Simulation summary

Bi5Sb3S6Se6, sheet; rVV10; formation energy from the elements: -0.30 eV per atom
ordered Ge0.5Sn0.5O2 (space group P21/c, no. 14), (001)-oriented surface, 5.1-Å-thick slab; DFT-PBE; IP: 7.37 eV
Fe3NiAu4 (space group P2/m, no. 10); DFT-PBEsol (remark: doubtful: it includes the strain energy of another functional's geometry); mixing enthalpy with respect to P2/m Fe3Ni5 and P2/m Fe3Au5: 20.18 meV per atom
Na2Ta2S5O (space group I4/mmm); DFT-PBE (remark: doubtful: it includes the strain energy of another functional's geometry); mixing enthalpy with respect to Pm-3m NaTaO3 and Pm-3m NaTaS3: 26.80 meV per atom